| compound | symmetry | theory | static dielectric constant used in the polaron calculation | saturation velocity (textbook estimate) [10⁵ m/s] |
|---|---|---|---|---|
| monoclinic Sr₃CaSc₃In₄GaO₁₆ | Pm, No. 6 | r²SCAN | 17.7 | 1.36 |